Calculated properties

baddeleyite-type (P21/c) ZrO$_{2}$ with Si substituting 3.12% of the cations and uncompensated vacancies on 3.12% of the O sites, stress-free, one quasi-random Zr31SiO62 cell | HSE06 (remark: not checked against measurements) | shortest edge of the pseudocubic cell 5.157 Å | middle edge of the pseudocubic cell 5.173 Å | longest edge of the pseudocubic cell 5.329 Å
gas-phase ion-pair formation e⁻ + OPh → Ph⁺ + O⁻ + e⁻, parent molecule: phenoxyl radical | B2GP-PLYP-D3(BJ)//ωB97X-D3(BJ) (remark: not checked against measurements; spin-contaminated) | thermochemical threshold energy at 0 K 11.99 eV
CsCl-type CaPd [Pm-3m], r2SCAN structure | PBEsol | mean Fermi velocity 7.52 ×10⁵ m/s
gaseous SnCl2(OH)2⁺, doublet, cation of: dichlorodihydroxotin | ωB97X-D3(BJ) | Sn-Cl distance (center to ligand) 2.222 Å | Sn-O distance (center to ligand) 2.010 Å | Cl-Sn-Cl angle 124 degrees | smallest Cl-Sn-O angle 110 degrees | largest Cl-Sn-O angle 116 degrees | O-Sn-O angle 68 degrees